## amorphous InGaZnO₄ quenched at 270 K/ps, O atom (bonded to 1 In, 1 Ga and 1 Zn at 1.87 to 2.14 Å), defect-free, quenched sample 8
LAK on r2SCAN geometries results
remark: such values missed their lab check; a learned potential made the glass
¹⁷O quadrupolar coupling constant C_Q: 4.80 MHz

## a-InZnO (In:Zn = 1:5), O atom (bonded to 4 Zn; 2.78 Å from the defect) at interstitial H (charge +1; as a hydroxyl; nearest metals Zn at 2.4 Å, Zn at 2.4 Å, Zn at 2.4 Å, Zn at 2.5 Å and Zn at 2.5 Å)
LAK on r2SCAN geometries results
remark: such values missed their lab check; a learned potential made the glass
¹⁷O quadrupolar coupling constant C_Q: -3.15 MHz

## amorphous In-Ga oxide (In:Ga = 3:1), O atom (bonded to 1 In and 2 Ga; 3.82 Å from the defect) at interstitial H (charge +1; as a hydroxyl; nearest metals Ga at 2.5 Å, In at 2.7 Å, Ga at 2.9 Å, Ga at 3.2 Å and In at 3.2 Å)
HSE06 on r2SCAN geometries results
remark: such values missed their lab check; a learned potential made the glass
¹⁷O quadrupolar coupling constant C_Q: 6.31 MHz

## amorphous multicomponent oxide with In, Ga and Zn cations in a mole ratio of 5:1:6, O atom (bonded to 1 In, 1 Ga and 2 Zn; 3.38 Å from the defect) at an O vacancy (charge +2; the missing O was bonded to 2 In and 2 Zn; nearest metals Zn at 2.3 Å, In at 2.4 Å, Zn at 2.5 Å, In at 2.6 Å and Zn at 3.0 Å)
HSE06 on r2SCAN geometries results
remark: such values missed their lab check; a learned potential made the glass; the sign means little, as η is near 1
¹⁷O quadrupolar coupling constant C_Q: 2.33 MHz

## amorphous multicomponent oxide with In, Ga and Zn cations in a mole ratio of 1:2:1, O atom (bonded to 3 Ga; 3.89 Å from the defect) at interstitial H (charge +1; as a hydroxyl; nearest metals Zn at 2.4 Å, Zn at 2.5 Å, Zn at 2.7 Å, Ga at 3.1 Å and Ga at 3.1 Å)
LAK on r2SCAN geometries results
remark: such values missed their lab check; a learned potential made the glass
¹⁷O quadrupolar coupling constant C_Q: 5.56 MHz

## amorphous multicomponent oxide with In, Ga and Zn cations in a mole ratio of 1:3:2, O atom (bonded to 2 Ga and 1 Zn at 1.83 to 2.03 Å) (the lower in coupling of 2 such), defect-free, quenched sample 1
r²SCAN results
remark: such values missed their lab check; a learned potential made the glass
¹⁷O quadrupolar coupling constant C_Q: 5.09 MHz
quadrupolar asymmetry parameter ηQ: 0.34

## amorphous In-Zn oxide (In:Zn = 1:3), O atom (bonded to 3 In and 2 Zn; 2.60 Å from the defect) at an O vacancy holding two H (charge 0; as two H on metals; the missing O was bonded to 1 In and 3 Zn; nearest metals Zn at 2.1 Å, Zn at 2.1 Å, Zn at 2.3 Å, In at 2.3 Å and Zn at 3.2 Å)
LAK on r2SCAN geometries results
remark: such values missed their lab check; a learned potential made the glass
¹⁷O quadrupolar coupling constant C_Q: -1.39 MHz

## amorphous multicomponent oxide with In, Ga and Zn cations in a mole ratio of 2:1:1, O atom (bonded to 3 In; 3.36 Å from the defect) at interstitial H (charge +1; as a hydroxyl; nearest metals In at 2.6 Å, Ga at 2.6 Å, In at 2.6 Å, Ga at 2.6 Å and In at 2.9 Å)
LAK on r2SCAN geometries results
remark: such values missed their lab check; a learned potential made the glass; includes a lasting rearrangement of the glass
¹⁷O quadrupolar coupling constant C_Q: 5.45 MHz

## a-InZnO (In:Zn = 1:1), O atom (bonded to 2 In and 2 Zn; 2.54 Å from the defect) at an O vacancy holding one H (charge +1; as H on metal; the missing O was bonded to 4 In; nearest metals In at 2.1 Å, In at 2.2 Å, In at 2.2 Å, In at 2.4 Å and Zn at 3.5 Å)
LAK on r2SCAN geometries results
remark: such values missed their lab check; a learned potential made the glass
¹⁷O quadrupolar coupling constant C_Q: -1.73 MHz

## amorphous multicomponent oxide with In, Ga and Zn cations in a mole ratio of 5:1:3, O atom (bonded to 3 In and 1 Zn; 2.68 Å from the defect) at an O vacancy holding one H (charge +1; as H on metal; the missing O was bonded to 3 In and 1 Zn; nearest metals Zn at 1.6 Å, In at 2.1 Å, In at 2.6 Å, Zn at 3.0 Å and In at 3.0 Å)
LAK on r2SCAN geometries results
remark: such values missed their lab check; a learned potential made the glass
¹⁷O quadrupolar coupling constant C_Q: 1.61 MHz

## amorphous multicomponent oxide with In, Ga and Zn cations in a mole ratio of 10:1:1, O atom (neighbours In at 2.14 Å (which has 5 O), In at 2.17 Å (5 O), In at 2.22 Å (5 O), In at 2.31 Å (6 O); 2.76 Å from the defect) at an O vacancy holding one H (charge +1; as H on metal; the missing O was bonded to 2 In and 1 Ga; nearest metals Ga at 2.0 Å, In at 2.4 Å, In at 2.7 Å, In at 3.1 Å and In at 3.3 Å)
r²SCAN results
remark: such values missed their lab check; a learned potential made the glass; the sign means little, as η is near 1
¹⁷O quadrupolar coupling constant C_Q: 2.72 MHz
quadrupolar asymmetry parameter ηQ: 0.89

## amorphous multicomponent oxide with In, Ga and Zn cations in a mole ratio of 4:2:3, O atom (bonded to 2 In and 1 Ga at 1.83 to 2.18 Å), defect-free, quenched sample 5
HSE06 on r2SCAN geometries results
remark: such values missed their lab check; a learned potential made the glass
¹⁷O quadrupolar coupling constant C_Q: 4.49 MHz

## amorphous multicomponent oxide with In, Ga and Zn cations in a mole ratio of 1:1:2, O atom (bonded to 2 In and 3 Zn; to 2 In and 2 Zn without the defect; 3.31 Å from the defect) at interstitial H (charge +1; as a hydroxyl; nearest metals Zn at 2.2 Å, Zn at 2.4 Å, Zn at 2.5 Å, Ga at 2.5 Å and In at 2.7 Å)
r²SCAN results
remark: such values missed their lab check; a learned potential made the glass
¹⁷O quadrupolar coupling constant C_Q: 1.82 MHz
quadrupolar asymmetry parameter ηQ: 0.76

## amorphous multicomponent oxide with In, Ga and Zn cations in a mole ratio of 2:2:1, O atom (bonded to 4 In; 3.00 Å from the defect) at interstitial H (charge -1; as H on metal; nearest metals Ga at 1.6 Å, In at 2.7 Å, Zn at 2.8 Å, In at 3.1 Å and Ga at 3.5 Å)
r²SCAN results
remark: such values missed their lab check; a learned potential made the glass; usually not the lowest form at this charge; includes a lasting rearrangement of the glass
¹⁷O quadrupolar coupling constant C_Q: -2.15 MHz
quadrupolar asymmetry parameter ηQ: 0.62

## amorphous In-Ga-Zn oxide (In:Ga:Zn = 4:1:1), O atom (bonded to 2 In and 2 Ga at 2.00 to 2.24 Å), defect-free, quenched sample 2
HSE06 on r2SCAN geometries results
remark: such values missed their lab check; a learned potential made the glass
¹⁷O quadrupolar coupling constant C_Q: 2.59 MHz

## amorphous In-Ga oxide (In:Ga = 1:5), O atom (bonded to 1 In and 2 Ga at 1.82 to 2.08 Å), defect-free, quenched sample 1
HSE06 on r2SCAN geometries results
remark: such values missed their lab check; a learned potential made the glass
¹⁷O quadrupolar coupling constant C_Q: 4.93 MHz